First-principles data

Crystal; Symmetry; System; Method; Remark; Result
Sn2Ge7C3; Cm, #8; neutral germanium vacancy defect (site 1 of 7), 48-atom cell, from the pure elements; DFT-r2SCAN; -; E_form 1.98 eV
Ba3Sr2Pt; Immm, #71; -; v2-sregTM; -; theoretical bandgap 0.00 eV
Ni5GeSi; P4/mmm, #123; neutral germanium vacancy defect, 28-atom cell; DFT-HSE06; -; electronic density of states near the Fermi level (within about 0.4 eV) 0.547 states/eV per atom
Sc2IrCu; P4/mmm, #123; neutral iridium vacancy defect, 32-atom cell; DFT-PBEsol; -; electronic density of states near the Fermi level (within about 0.4 eV) 0.661 states/eV per atom
SrNiSi2; -; (11-20) film, about 10 Å thick (on the ordered crystal's own axes), with Pd for the outermost Ni; HSEsol; -; WF 3.50 eV
Ti7Cr6; R-3m; (10-11) surface, 4.1 Å film; DFT (LDA); doubtful: it includes the strain energy of another functional's geometry; E_surf 2.77 J/m2
IrPt3Sb8; R-3, #148; neutral interstitial helium, 24-atom cell; DFT-r2SCAN; -; largest host-atom relaxation distance 0.222 Å
CaLa2Ag6(10-10); P6/mmm, #191; 21.4 Å film; DFT-PBEsol; -; WF 3.48 eV